DFT results

revPBE predicts that rhombohedral Ni4CaO8 (space group R-3m, No. 166) has a density of states within about 0.4 eV of the Fermi level of 0.455 states/eV per atom, a spin polarisation near the Fermi level of 29.30 % and a largest spin moment on one atom of 1.381 μB.

rSCAN gives trigonal Ni2Pt2MoSi4 (space group P3m1, No. 156) a density of states within about 0.2 eV of the Fermi level of 0.625 states/eV per atom.

Stillinger-Weber (force field) predicts that wurtzite GaN (space group P63mc) (+0.5% biaxial strain in the (0001) plane) has an energy relative to the unstrained cell of 0.737 meV/atom and a mean in-plane stress, positive in tension of 2.043 GPa.

r2SCAN gives tetragonal ordered Hf0.25Zr0.5Ti0.25O2 (space group I-42m, No. 121) an electron effective mass of 2.95 m_e.

PBEsol predicts that trigonal GaBNP (space group P3m1, No. 156) has a bulk modulus of 167 GPa.

RPBE gives γ-aluminum hydride (+2% uniaxial strain along [100], other dimensions held) an energy relative to the unstrained cell of 0.338 meV/atom and a uniaxial stress, positive in tension of 1.755 GPa.

rVV10 gives β-magnesium chloride (space group P-3m1, No. 164) (+0.5% biaxial strain in the (0001) plane) a lowest optical phonon at the zone centre (negative if imaginary) of 153.5 cm⁻¹.

PBE predicts that trigonal GaIn2Sb3 (space group P3m1, No. 156) has a formation energy of -0.12 eV/atom.

PBEsol predicts that orthorhombic ZnB4Sn (space group Pmmm, No. 47) (at 8 GPa) has a lattice constant a of 3.056 Å, a lattice constant b of 3.653 Å, a lattice constant c of 5.305 Å, a density of 6.373 g/cm³, a mean distance to the nearest neighbour of 2.004 Å and a shortest distance from Sn to its first shell of neighbours of 2.552 Å.

PBEsol predicts that trigonal Ga2BaH2 (space group P-3m1, No. 164) has a density of states within about 0.2 eV of the Fermi level of 0.053 states/eV per atom.

HSE06@PBE predicts that a sheet of Ge4SSeTe2 (+2% biaxial strain in its plane) has an electron affinity of 3.63 eV.

PBE gives cubic germanium antimonide (space group Pm-3m, No. 221) a density of states within about 0.2 eV of the Fermi level of 0.537 states/eV per atom and a mean Fermi velocity of 14.02 10⁵ m/s.